- Sc6In3PN2 (space group C2/m): optB86b-vdW (remark: doubtful: it includes the strain energy of another functional's geometry) energy of mixing from Sc2InN and Sc2InP in the R-3m structure 30.49 meV/atom